Calculated properties

With DD-RSH-CAM, we obtain for antimony replacing aluminum (SbAl) in ordered In$_{0.5}$Al$_{0.5}$P [P$\bar{4}$m2] a nearest-neighbour distance d$_{NN}$ of Sb (neighbour: P), charge -1 of 2.58 Å and a displacement of Sb from the lattice site in charge state -1 of 0.66 Å.